With r²SCAN+rVV10, we obtain for P21/c monoclinic Hf0.5Zr0.5O2 with cation-site Ga (3.12%) and anion-site F (1.56%) (zero stress, one Zr16Hf15GaO63F special quasirandom structure (SQS)) a mean BEC of Ga of 3.56 e, a mean BEC of Hf of 5.16 e, a mean BEC of Zr of 5.24 e, a mean BEC of O of -2.59 e and a mean BEC of F of -1.52 e.